compound	case	method	remark	Voronoi spin population of the atom [electrons]
c-elemental silicon	Sb_Si–Zn_Si pair, charge 0, spin 1/2, about Cs symmetry, nucleus: Si with 4 Si at 2.35 to 2.36 Å, 3.79 Å from the atom with the most spin, mean of 2 alike, the lower in isotropic coupling's size of 2 such	r2SCAN on HSE06 geometries	probably depends on the cell's size	0.015